Computed values

* cubic Ge1 In4 S4 in Pa-3, (100) slab, In termination above In and 2 S: r²SCAN filled surface-state level above E_v 0.36 eV, half the trace of the surface stress tensor (tensile positive) -0.2 N/m
* tetragonal strontium lanthanum gallate (SrLaGaO4) in I4mm, zirconium-on-lanthanum substitution: DD-RSH-CAM (remark: further charges may be stable) trap level E_t − E_v (+1/0) 5.39 eV, trap depth E_c − E_t (+1/0) 0.53 eV
* monoclinic ordered SrSe0.25S0.75 in C2/m, (101) slab, Sr4SeS3 termination above Sr4SeS3, from the bulk band edges: r2SCAN+rVV10 electron affinity 2.06 eV
* hexagonal La5 O13 Si3 in P63/m, (10-10) slab, half a layer of O termination above La, from the bulk band edges: HSE06 valence band maximum below the vacuum level 2.05 eV
* MgO, Au migration by the interstitial mechanism, rock-salt, charge +1: HSE06 (remark: this method missed its lab check) three-dimensional diffusion barrier 0.38 eV
* trigonal barium antimonate (BaSb2O6) in P-31m, oxygen interstitial: r2SCAN with HSE06 band edges trap level E_t − E_v (+1/0) 1.69 eV, trap depth E_c − E_t (+1/0) 3.14 eV, trap level E_t − E_v (0/-2) 3.67 eV, trap depth E_c − E_t (0/-2) 1.16 eV
* orthorhombic Fe3 Ga2 Mn3 in Pmmm, (001) slab, MnGa termination above 2 Fe: r²SCAN work function φ 4.50 eV
* Y6WO12 in R-3, neutral O vacancy, site 18f at 0.04 0.18 0.89, O-rich: r²SCAN formation energy of the unrelaxed defect 6.70 eV, change in net magnetic moment 0.0 μ_B